Computed values

## CaFeAsF (P4/nmm)
r2SCAN and PBEsol+U results
frequency of the most intense IR-active phonon: 257 cm^-1
infrared intensity I_IR of the strongest IR-active phonon: 520 km/mol
sum of infrared (IR) band intensities: 1302 km/mol
highest longitudinal-optic (LO) polar mode frequency: 417 cm^-1